DFT results

[r²SCAN] Ta3In in Fm-3m, (111)-oriented surface: surface energy = 2.3 J m⁻²
[r²SCAN] Na2Ga2GeS6 in Fdd2, (011)-oriented surface: surface energy = 0.4 J m⁻²
[r²SCAN] PbSn7 in P-43m, (211)-oriented surface: surface energy = 0.7 J m⁻²
[r²SCAN] DyMnOs in Cmcm (remark: 4f moments left out): largest site-resolved magnetic moment = 3.42 μ_B, saturation magnetisation μ_0M_s = 0.00 T, unsigned degree of spin polarisation at E_F = 0.00 %, FM stabilisation energy against the most favourable competing order = -121 meV per magnetic atom
[r²SCAN] YBiO3 in Cc: cell volume per atom = 16 Å^3/atom
[r2SCAN+rVV10] molybdenum sulfide selenide in P-3m1: mass per unit volume = 5.87 g/cc, E_compound − E_competing phases = 16 meV/atom, energy of cohesion = 4.78 eV per atom
[r²SCAN] V15WP64 in C2: bulk modulus K = 88 GPa
[r²SCAN] Mn3C2 in R-3c, hydrogen interstitial: E_bind (single H interstitial) = -0.53 eV, volume occupied by a single inserted H atom = 0.6 Å³, change in total magnetization of the cell upon insertion of one H atom = -0.28 μ_B, net magnetic moment reduction caused by one added H atom = 0.28 μ_B
[the study of a defect (r2SCAN, against HSE06's band edges)] ferroelectric lithium tantalate in R3c, titanium dopant on a tantalum site: E_f(defect) at E_F = (E_V + E_C)/2 for the most favorable chemical potentials = 0.32 eV
[derived from HSE06, and from the study of doping limits (r2SCAN+rVV10, against HSE06's band edges)] As2Te2S in P21/c: width of the Fermi-level window between the doping limits = 1.31 eV
[r2SCAN+U] V2Mo2O11 in C2/c: ΔH_f = -2.0 eV per atom
[r²SCAN] Hf4NiRh in F-43m: net magnetization = 0.0 μB/atom
[r²SCAN] Zr2AuSb3 in P-4m2, (111)-oriented surface: surface energy = 0.9 J m⁻²
[G0W0 from r2SCAN] Sr2Sc2O5 in C2/m: bandgap calculated with G0W0 = 5.90 eV
[LDA] PbInO2 in R-3m: ΔH_f = -1.4 eV per atom
[r2SCAN+rVV10] Sc6Pt5 in Immm, (112)-oriented surface: work function Φ = 3.4 eV
[r²SCAN] V3GaC2 in P63/mmc, helium interstitial: E_bind (single He interstitial) = -4.00 eV, volume occupied by a single inserted He atom = 7.4 Å³, change in total magnetization of the cell upon insertion of one He atom = 0.00 μ_B
[r2SCAN+rVV10] lithium metavanadate in P21/c: shear elastic modulus = 25 GPa, Young's modulus = 65 GPa
[HSE06] La4Zr3O12 in R-3: calculated energy gap = 5.5 eV
[r²SCAN] SrAu2O4 in I41/a: shear elastic modulus = 45 GPa, Young's modulus = 119 GPa
[r²SCAN] CaMgPt2P2 in P-3m1, (101) surface: work function Φ = 3.9 eV
[r²SCAN] scandium zirconate in R-3: ΔH_f = -3.7 eV per atom
[r²SCAN] FeNb4S8 in P63/mmc: largest site-resolved magnetic moment = 3.50 μ_B, saturation magnetisation μ_0M_s = 0.00 T, unsigned degree of spin polarisation at E_F = 0.00 %, FM stabilisation energy against the most favourable competing order = -8 meV per magnetic atom
[r²SCAN] BaSrLaBiO6 in P-1: mass per unit volume = 6.73 g/cc, E_compound − E_competing phases = 11 meV/atom, energy of cohesion = 5.30 eV per atom